Computed values

At the r²SCAN+rVV10 level, Ba substituting for Sr in Sr2TiRuO6 in Fm-3m (1 in 8) (remark: doubtful: it includes the strain energy of another functional's geometry) shows a ΔE_sub of 0.2 eV.
At the HSE06 level, the (10-10) surface of TiIrP in P-62m (21.5 Å film) shows a vacuum work function of 4.1 eV.
At the r²SCAN+SOC level, Ti4Nb4Ir in I4/mmm, #139 shows an electronic density of states near the Fermi level (within about 0.2 eV) of 1.358 states/eV per atom.
According to r²SCAN-L, a zirconium dopant on a strontium site in SrAg5 in F-43m, #216 (1-in-4 replacement) (remark: doubtful: it includes the strain energy of another functional's geometry) has a ΔE_sub of 1.6 eV.
At the r2SCAN level, the (101) surface of MoRh5Ga4 in P4/mmm (11.3 Å film) shows an electronic density of states near the Fermi level (within about 0.2 eV) of 0.494 states/eV per atom.
According to HSE06, a neutral titanium vacancy (site 1 of 2) in HfTi2NbN4 in P4mm, #99 (32-atom cell, chemical potentials of the pure elements) (remark: doubtful: it includes the strain energy of another functional's geometry) has a formation energy of 2.6 eV.
At the LDA level, Ag5ZnAs in P4/mmm, #123 shows a calculated electronic band gap of 0.0 eV.
At the LDA level, Mo2Se3Te in P2/m shows a hole effective mass (harmonic mean over directions) of 1.382 m₀.